Calculated properties

Within r2SCAN+rVV10, O-deficient, N-doped tetragonal ZrO2 (P42/nmc) with 3.12% N on anion sites and 1.56% compensating vacancies on O sites (epitaxially constrained to the polar phase's 0% biaxially strained (111) plane, in its own most stable orientation, Zr32O61N2 cell) is found to have a density of 6.052 g/cm^3 and an effective phonon frequency of the polar modes of 224 cm-1. Within r2SCAN with HSE06 band edges, the point defect In_Nb in zeta-Nb2O5 (remark: a further charge may be stable) is found to have a most positive stable charge of 0.00 e and a minimum stable charge state of -2 e. An O atom (neighbours Ga at 2.03 Å (which has 5 O), In at 2.07 Å (5 O), In at 2.16 Å (5 O)) in amorphous In-Ga-Zn oxide (In:Ga:Zn = 4:2:3) (defect-free, quenched sample 2, 1 eV broadening, energy scale calibrated to ZnO's measured peak) was studied in LAK with a full core hole on r2SCAN geometries (remark: not checked against measurements; a learned potential made the glass), where its X-ray absorption cross-section σ at O K-edge peak 1 of 4 equals 0.78 Mb, its oxygen K-edge photoabsorption cross section at peak 2 of 4 equals 0.66 Mb, its O K-edge XANES intensity at the top of peak 3 of 4 (as a cross section) equals 0.62 Mb and its cross section at the 4th of 4 maxima in the O K-edge XANES equals 0.62 Mb. Nb1 Re1 Si1 (P-62m, no. 189) (geometry optimized at the r²SCAN level) was studied in LAK, where its (ρ₀λ)_a, constant mean free path equals 28.6 ×10⁻¹⁶ Ω m², its resistivity–mean free path product for transport along c, constant-λ approximation equals 11.1 ×10⁻¹⁶ Ω m² and its constant-mean-free-path ρλ (harmonic mean over the three principal axes) equals 18.7 ×10⁻¹⁶ Ω m². Pt on Hf's site in HfZrO4 (Pc) (net spin 1 μB at charge -1 and 0 μB at charge -2, in a metastable form at charge -2) was studied in HSE06 (remark: the host also self-traps holes; such energies were too low in their lab check), where its vertical luminescence energy for valence-band hole capture, initial defect charge -2 equals 1.69 eV and its vertical hole photoionization energy of the defect in charge state -1 equals 4.56 eV. antifluorite Rh2P (geometry optimized at the r²SCAN level) was studied in HSE06 + Boltzmann transport with a constant relaxation time (remark: the same calculation in r2SCAN missed its lab check on Hall coefficients for a constant mean free path), where its normal Hall coefficient at 295 K (low field, negative for n-type conduction) equals 1.99 ×10⁻¹⁰ m³/C. An O atom (bonded to 3 Ga at 1.80 to 1.98 Å) in amorphous indium gallium oxide with an atomic In:Ga ratio of 1:5 (non-defective cell, melt-quench realization 1) was studied in r2SCAN (remark: such values missed their lab check; a learned potential made the glass), where its ¹⁷O quadrupole coupling constant (C_Q) equals 5.35 MHz and its EFG asymmetry parameter η equals 0.68. An O atom (bonded to 2 In, 1 Ga and 1 Zn; to 1 In, 1 Ga and 1 Zn without the defect; 2.55 Å from the defect) at interstitial H (charge -1; as H on metal; nearest metals In at 1.9 Å, In at 2.0 Å, Zn at 2.5 Å, Ga at 2.7 Å and Zn at 3.1 Å) in amorphous In-Ga-Zn oxide (In:Ga:Zn = 2:2:1) was studied in r2SCAN (remark: such values missed their lab check; a learned potential made the glass; usually not the lowest form at this charge; includes a lasting rearrangement of the glass), where its ¹⁷O quadrupole coupling constant (C_Q) equals -2.32 MHz and its EFG asymmetry parameter η equals 0.64. gaseous ZnEt2(SMe2)⁺ (doublet, cation of: (dimethyl sulfide)diethylzinc) was studied in ωB97X-D3(BJ), where its highest Hirshfeld spin population on one ethyl ligand equals 0.74 and its Hirshfeld spin population on the dimethyl sulfide ligand equals 0.02. Tetrakis(tert-butoxo)hafnium adsorbed on a full inhibitor layer of trimethoxy(propyl)silane (bound by Si(nPr)(OMe)3 → SiC6H15O3* + ½ H2; 1.9 per nm²), less one molecule per cell, on pristine Ru(0001) (10 Pa gas pressure, 1.57 nm² cell) was studied in transition-state theory on rev-vdW-DF2//r2SCAN+rVV10 (remark: not checked against measurements; with estimated vibrations), where its common logarithm of the fraction of sites occupied by the intact molecule at equilibrium at 250 °C, disregarding reactions equals -8.2. Within DD-PBE0 on HSE06 geometries, the point defect Al_Ti in tetragonal SrTiO3 (q = 0, S = 1/2, approximately C1 symmetry) (remark: this charge is never the stable one; some of the distortion may be the host's own) is found to have a total net spin on aluminum atoms of -0.01 electrons, a total net spin on oxygen atoms of 1.07 electrons, a total net spin on strontium atoms of -0.01 electrons and a total net spin on titanium atoms of -0.05 electrons. Within r2SCAN, cleavage through a sheet of interstitial H in the (0001) plane of SiC (P63mc) (4H polytype, 24.4 H per nm² or 2 per primitive cell of the plane, neutral cell, cut between atomic planes 1.89 Å apart, with Si outermost on one side and C on the other) (remark: may depend on the slab's thickness; the guests by themselves already part the crystal) is found to have an unrelaxed W_sep at large separation of 0.094 J/m2.